- ZrRuFeSi (F-43m): GGA-PBEsol shear modulus (Hill average) 103.3 GPa, Young's modulus (Hill average) 269.3 GPa, elastic constant C11 400.6 GPa, elastic constant C12 141.9 GPa, elastic constant C44 88.83 GPa
- BaGa<sub>2</sub>Sb (P4mm): HISS theoretical band gap 0.00 eV